{"compound": "amorphous ternary oxide containing indium and gallium in a mole ratio of 1 to 1", "system": "O atom (bonded to 1 In and 2 Ga; 3.10 Å from the defect) at an O vacancy (charge +2; the missing O was bonded to 1 In and 2 Ga; nearest metals Ga at 1.9 Å, Ga at 2.1 Å, In at 2.4 Å, In at 3.4 Å and In at 3.6 Å)", "method": "LAK on r2SCAN geometries", "remark": "such values missed their lab check; a learned potential made the glass", "¹⁷O C_Q [MHz]": 4.53}
{"compound": "amorphous In-Ga-Zn-O (In:Ga:Zn = 2:1:2)", "system": "O atom (bonded to 3 In and 1 Zn; 3.62 Å from the defect) at an O vacancy with one H 3.5 Å away (charge -1; as H on metal; the missing O was bonded to 1 In, 1 Ga and 1 Zn; the metals nearest to the vacant site are Zn at 1.7 Å, In at 1.9 Å, In at 2.4 Å, Zn at 3.3 Å and In at 3.4 Å)", "method": "LAK on r2SCAN geometries", "remark": "such values missed their lab check; a learned potential made the glass; it may ionize in a larger cell; metals trap two of the electrons, and in HSE06 such forms are almost never as stable as charge +1; the sign means little, as η is near 1", "¹⁷O C_Q [MHz]": -1.93}
{"compound": "amorphous In-Ga-Zn-O (In:Ga:Zn = 1:3:2)", "system": "O atom (bonded to 2 Ga and 1 Zn; 2.42 Å from the defect) at an O vacancy with one H 2.5 Å away (charge -1; as H on metal; the missing O was bonded to 2 In, 1 Ga and 1 Zn; the metals nearest to the vacant site are In at 1.8 Å, In at 1.9 Å, Ga at 2.3 Å, Zn at 2.5 Å and Zn at 3.7 Å)", "method": "r2SCAN", "remark": "such values missed their lab check; a learned potential made the glass; metals trap two of the electrons, and in HSE06 such forms are almost never as stable as charge +1", "¹⁷O C_Q [MHz]": 5.29, "ηQ": 0.39}
{"compound": "amorphous ternary oxide containing gallium and zinc in a mole ratio of 2 to 1", "system": "O atom (bonded to 2 Ga and 1 Zn at 1.86 to 2.12 Å), quenched, defect-free, sample ID 7", "method": "r2SCAN", "remark": "such values missed their lab check; a learned potential made the glass", "¹⁷O C_Q [MHz]": 4.35, "ηQ": 0.69}